DFT results

r2SCAN+SOC gives the HfAg(001) surface (P4/nmm) (19.6 Å film) a DOS within ~0.2 eV of E_F of 0.738 states/eV per atom. GGA-PBEsol gives the Zr3Fe(110) surface (P4/mmm) (9.0 Å film) a DOS within ~0.2 eV of E_F of 1.152 states/eV per atom and a spin polarization near the Fermi level of 1.40 %. GGA-PBEsol predicts that a (010) film of La2AgSi (about 9 Å thick (on the ordered crystal's own axes)) has a theoretical band-gap energy of 0.0 eV. GGA-PBEsol gives NaLiCuF6 (P312) a formation energy per atom of -1.9 eV atom⁻¹. TM gives V_O[0] in MgSnC2O6 (R-3) (40-atom cell, from the pure elements) (remark: doubtful: it includes the strain energy of another functional's geometry) a formation enthalpy of 4.7 eV. r2SCAN+rVV10 predicts that N_O in hexagonal GOS (8.33% N) has a net spin magnetic moment per cell of 85 Bohr magnetons and a maximum site-projected spin moment of 6.793 Bohr magnetons. GGA-PBEsol predicts that Ti2Pt2In (P4/mbm) has a formation energy per atom of -0.8 eV atom⁻¹. GGA-PBEsol gives an atomically thin sheet of ordered Zr0.5Ti0.5I2 an electron affinity χ of 3.8 eV. PET-OMAD-S (machine-learned potential) gives V_Br[0] in KIn2ClBr2 (I4/mmm) (30-atom cell, from the pure elements) a formation enthalpy of 2.4 eV. HSE gives CdMgZnS3 (Pm) a theoretical band-gap energy of 3.0 eV. MACE-MPA-0 (machine-learned potential) predicts that IrCo4Ni3 (P3m1) has a c44 of 85.42 GPa, a Poisson's ratio (Voigt–Reuss–Hill average) of 0.304, a longitudinal sound velocity v_l (polycrystalline) of 5.802 km/s, a polycrystalline transverse sound velocity of 3.080 km/s and a Debye temperature from elastic constants of 451.9 K. HSE gives the ordered In0.75Al0.25N(11-20) surface (R-3m) (4.8 Å film) (remark: doubtful) a workfunction of 4.6 eV. vdW-DF3-opt1 predicts that the (100) surface of MgLaNO (Pca21) (14.2 Å film) has an electron affinity χ of 2.1 eV. PBEsol+D3 predicts that the Al2BP2As(100) surface (I-4m2) (3.6 Å film) has an electron affinity χ of 3.6 eV. Experimentally, Mg2SiO4 (forsterite, Pnma) has a band gap of 8.7 eV (300 K, normal-incidence specular reflectance). HSE predicts that magnesium orthosilicate (P-3m1) has a theoretical largest spacing between adjacent energy levels near the Fermi level of 6.714 eV and a theoretical energy of the lowest unoccupied state relative to the highest occupied state of 6.714 eV. GGA-PBEsol gives the (001) surface of FeRhS4 (P21/c) (11.0 Å film) a workfunction of 4.9 eV.